| formula | symmetry | system | functional | remark | ε⊥ (normal to the (001) plane) [%] |
|---|---|---|---|---|---|
| tetragonal ordered Hf₀.₅Zr₀.₂₅Ti₀.₂₅O₂ | No. 111 | (001)-plane biaxial strain: -2.4% | DFT (r2SCAN) | - | 2.064 |
| rutile WO₂ | No. 136 | (001)-plane biaxial strain: -1.5% | DFT (LDA) | - | 1.101 |
| tetragonal Al10 Ni3 Rh2 | No. 123 | (001)-plane biaxial strain: +3% | DFT-PBEsol | - | -1.316 |
| Ruddlesden-Popper Sr₂SnO₄ | No. 139 | (001)-plane biaxial strain: -0.5% | DFT-PBEsol | - | 0.322 |
| Ag2GaAlS4 | I-4 | +2.4% biaxial strain in the (001) plane | DFT-PBEsol | - | -3.588 |
| SrPbTi2O6 | P4/mmm | +1% biaxial strain in the (001) plane | DFT (r2SCAN) | - | -0.685 |
| tetragonal Al1 C2 Pb1 Y6 | No. 123 | (001)-plane biaxial strain: -2% | DFT (LDA) | - | 0.719 |
| tetragonal Al1 La1 Si1 | No. 109 | (001)-plane biaxial strain: +2.4% | DFT (LDA) | - | -1.395 |
| tetragonal Al2 La1 O6 Y1 | No. 121 | (001)-plane biaxial strain: -1.2% | DFT-PBEsol | - | 0.910 |
| stannite Cu2HgGeS4 | I-42m | +2.25% biaxial strain in the (001) plane | DFT (r2SCAN) | - | -3.010 |
| Pb3ZrTi2O9 | P4mm | +2% biaxial strain in the (001) plane | DFT-PBEsol | - | -2.933 |
| tetragonal Ba2 Fe1 Nb1 O6 | No. 123 | (001)-plane biaxial strain: +2% | DFT-PBEsol | - | -2.122 |
| pre-perovskite PbTiO3 | I4/m | +1% biaxial strain in the (001) plane | DFT-PBEsol | - | -0.493 |
| tetragonal ordered PbZr₀.₅Hf₀.₅O₃ | No. 99 | (001)-plane biaxial strain: +0.5% | DFT-PBE | - | -0.513 |
| tetragonal Be12 V1 | No. 139 | (001)-plane biaxial strain: +1% | DFT-PBEsol | - | -0.242 |
| rutile HfO2 | P42/mnm | -0.8% biaxial strain in the (001) plane | DFT-PBEsol | - | 0.529 |
| chalcopyrite AgAlTe₂ | - | (001)-plane biaxial strain: +2.25% | DFT-PBE | - | -2.974 |
| monoclinic Ag5 Cu1 Sn2 | No. 6 | (001)-plane biaxial strain: +3% | DFT-PBE | doubtful | -2.803 |
| tetragonal Ag1 Al1 Co1 | No. 107 | (001)-plane biaxial strain: +4.5% | DFT-PBEsol | - | -5.643 |
| chalcopyrite ZnGeAs₂ | No. 122 | (001)-plane biaxial strain: +4.5% | DFT (r2SCAN) | - | -4.311 |
| tetragonal ordered Sc₀.₅Al₀.₅N | No. 123 | (001)-plane biaxial strain: -2% | DFT-PBE | - | 1.486 |
| SrRuO3 | I4/mcm | +0.8% biaxial strain in the (001) plane | DFT-PBEsol | - | -0.642 |
| tetragonal O6 Re1 W1 | No. 123 | (001)-plane biaxial strain: +1.5% | DFT-PBE | - | -0.215 |
| rutile GeO₂ | No. 136 | (001)-plane biaxial strain: -2% | DFT-PBEsol | - | 1.377 |